First-principles data

[r²SCAN on HSE06 geometries] HfZrO4 (space group Pc), complex of substitutional Ta on the Hf site and substitutional Sr on the Hf site (TaHf–SrHf), polar orthorhombic phase, Hf and Zr in alternate (001) planes, charge -2, spin 1/2, about C1 symmetry, nucleus: O with 2 Zr at 2.09 to 2.12 Å, 1 Ta at 2.14 Å and 1 Sr at 2.33 Å, 2.14 Å from the atom with the most spin: ¹⁷O NQCC = 2.28 MHz, Voronoi atomic spin population ρ = 0.037 electrons